{"compound": "NiSr2Si3", "space_group": "P-62m", "method": "DFT (PBEsol)", "calculated E_g [eV]": 0.00}